Computed values

- monoclinic ZrO$_2$, Co$_{Zr}$ defect, charge +1, spin 2, about C1 symmetry: hybrid DFT (HSE06) (remark: a lower, rearranged state exists; the ground state is unsure) net spin on all the Co atoms 2.63 electrons, net spin on all the O atoms 1.37 electrons, net spin on all the Zr atoms 0.00 electrons
- GaN, Co$_{Ga}$ defect, charge +1, spin 5/2, about C3v symmetry: hybrid DFT (HSE06) net spin on all the Co atoms 3.15 electrons, net spin on all the Ga atoms 0.11 electrons, net spin on all the N atoms 1.73 electrons